First-principles data

With transition-state theory on r²SCAN+rVV10, we obtain for the reaction [C8H19O3P]* + Ru(tmm)(CO)3 → [C8H19O3P]Ru(tmm)(CO)2* + CO (Ru(tmm)(CO)3 = tricarbonyl(trimethylenemethane)ruthenium) at a full inhibitor layer of octylphosphonic acid (bound by OctPO3H2 → PC8H18O3* + ½ H2; 5.7 per nm²) on Ru(0001) (clean surface) (cell footprint 1.57 nm², gas pressure set to 10 Pa) (remark: not checked against measurements; a structure isn't fully relaxed; an inhibitor lifts off the surface, over an unknown barrier; from a constrained structure, not a true saddle; with estimated vibrations) an Arrhenius activation energy Ea with the adsorbed state as initial state, T = 250 °C of 3.97 eV, a log10 A (s⁻¹), reaction from the adsorbed state, 250 °C of 12.5, a log k (base 10, k in s⁻¹) for the surface reaction from the adsorbed state at 250 °C of -25.8 and a log10 of the reaction probability at 250 °C of -41.2. Calculations on the reaction MoOCl4 → MoOCl3* + Cl* on a-HfO2 slab with 6.7 surface OH per nm² (cell footprint 1.19 nm², gas pressure set to 10 Pa) with transition-state theory on optB88-vdW//r²SCAN+rVV10 (remark: r2SCAN+rVV10 missed its lab check on sticking probabilities; a lower path may exist; a proton moves first, over the path's highest saddle; includes a rearrangement of the surface; one patch of a glass that a learned potential made; other bonds change too) yield an Arrhenius activation energy Ea with the adsorbed state as initial state, T = 250 °C of 0.39 eV and a log k (base 10, k in s⁻¹) for the surface reaction from the adsorbed state at 250 °C of 8.4. Calculations on the reaction Hf(OtBu)4 → C16H35HfO4* + H* (by C-H scission; Hf(OtBu)4 = tetrakis(tert-butoxo)hafnium) at a full inhibitor layer of butanethiol (bound by BuSH → C4H9S* + ½ H2; 6.1 per nm²), less one molecule per cell, on W(110) (clean surface) (cell footprint 1.48 nm², gas pressure set to 10 Pa) with transition-state theory on optB88-vdW//r²SCAN+rVV10 (remark: not checked against measurements; the reference layer relaxed to a lower form; with estimated vibrations) yield an Arrhenius activation energy Ea with the adsorbed state as initial state, T = 250 °C of 2.78 eV, a log k (base 10, k in s⁻¹) for the surface reaction from the adsorbed state at 250 °C of -17.1, a log10 of the reverse rate constant in s⁻¹ at 250 °C of 6.0 and a log10 of the reaction probability at 250 °C of -26.1. With transition-state theory on rev-vdW-DF2//r²SCAN+rVV10, we obtain for the reaction Ru(PhEt)(Et-chd) → Ru(PhEt)* + Et-chd* (Ru(PhEt)(Et-chd) = (1-ethyl-1,4-cyclohexadiene)(ethylbenzene)ruthenium) at a full inhibitor layer of 3-hexyne (bound by hexyne → C6H9* + ½ H2; 2.7 per nm²) on Cu(111) (clean surface) (cell footprint 1.48 nm², gas pressure set to 10 Pa) (remark: not checked against measurements; a surface atom is drawn up, over an unknown barrier; from a constrained structure, not a true saddle; with estimated vibrations) an Arrhenius activation energy Ea with the adsorbed state as initial state, T = 250 °C of 3.70 eV, a log k (base 10, k in s⁻¹) for the surface reaction from the adsorbed state at 250 °C of -19.8 and a log10 of the reaction probability at 250 °C of -34.1. Calculations on the reaction [C6H5O3P]H* + Ru(EtCp)2 → [C6H5O3P]Ru(EtCp)* + EtCpH (Ru(EtCp)2 = bis(ethylcyclopentadienyl)ruthenium) at a full inhibitor layer of phenylphosphonic acid (bound by PhPO3H2 + OH* → PC6H6O3* + H2O; 3.4 per nm²) on a-SiO2 slab with 4.1 surface OH per nm² (cell footprint 1.45 nm², gas pressure set to 10 Pa) with transition-state theory on r²SCAN+rVV10 (remark: not checked against measurements; from a constrained structure, not a true saddle; one patch of a glass that a learned potential made; the slab has a lower form; with estimated vibrations) yield an Arrhenius activation energy Ea with the adsorbed state as initial state, T = 250 °C of 2.34 eV, a log10 A (s⁻¹), reaction from the adsorbed state, 250 °C of 11.1, a log k (base 10, k in s⁻¹) for the surface reaction from the adsorbed state at 250 °C of -11.5, a log10 of the reverse rate constant in s⁻¹ at 250 °C of 1.8 and a log10 of the reaction probability at 250 °C of -24.2. With transition-state theory on rev-vdW-DF2//r²SCAN+rVV10, we obtain for the reaction Si(OH)(OtBu)3 → Si(OtBu)3* + OH* (Si(OH)(OtBu)3 = tris(tert-butoxy)(hydroxy)silane) at a full inhibitor layer of (dimethylamino)trimethylsilane (bound by SiMe3(NMe2) → SiC5H14N* + ½ H2; 2.0 per nm²) on Mo(110) (clean surface) (cell footprint 1.54 nm², gas pressure set to 10 Pa) (remark: not checked against measurements; from a constrained structure, not a true saddle; the inhibitors move aside, over an unknown barrier; with estimated vibrations) an Arrhenius activation energy Ea with the adsorbed state as initial state, T = 250 °C of 1.63 eV, a log k (base 10, k in s⁻¹) for the surface reaction from the adsorbed state at 250 °C of -3.6 and a log10 of the reaction probability at 250 °C of -18.0. Calculations on the reaction Mo(CO)2(NO)* + H2 → Mo(CO)(NO)(H2)* + CO on TiN(111), with a full layer of O in the places of the next N, and H on one O in three, carrying the product of O-H* + Mo(MeCp)(CO)2(NO) → O-Mo(CO)2(NO)* + MeCpH (0.93 nm² cell, gas at 10 Pa) with transition-state theory on rev-vdW-DF2//r²SCAN+rVV10 (remark: not checked against measurements; a higher saddle may lie on the way) yield an Arrhenius activation energy Ea with the adsorbed state as initial state, T = 250 °C of 1.60 eV, a log k (base 10, k in s⁻¹) for the surface reaction from the adsorbed state at 250 °C of -4.8, a log10 of the reverse rate constant in s⁻¹ at 250 °C of 6.6 and a log10 of the reaction probability at 250 °C of -17.5. Calculations on the reaction O-H* + InMe3 → O-InMe2* + CH4 (InMe3 = trimethylindium) at a full inhibitor layer of aniline (bound by aniline + OH* → C6H6N* + H2O; 4.5 per nm²), less one molecule per cell, on amorphous Al2O3 with 7.2 OH per nm² (1.11 nm² cell, gas at 10 Pa) with transition-state theory on ωB97M-V//r²SCAN+rVV10 (remark: not checked against measurements; one patch of a glass that a learned potential made; the slab has a lower form; with estimated vibrations) yield an Arrhenius activation energy Ea with the adsorbed state as initial state, T = 250 °C of 1.44 eV, a log k (base 10, k in s⁻¹) for the surface reaction from the adsorbed state at 250 °C of -0.7, a log10 of the reverse rate constant in s⁻¹ at 250 °C of -5.4 and a log10 of the reaction probability at 250 °C of -9.6.